Calculated properties

GeClF in P2$_{1}$/c; r2SCAN+D4; net magnetic moment μ: 0.00 μ_B/atom
CsKLiGaF6 in F-43m; r²SCAN; net magnetic moment μ: 0.00 μ_B/atom
BiTeBr (bismuth tellurium bromide) in Pnma; r2SCAN+rVV10; net magnetic moment μ: 0.00 μ_B/atom
TlCsSb$_{2}$O$_{4}$ in P$\bar{1}$; r2SCAN+rVV10; net magnetic moment μ: 0.00 μ_B/atom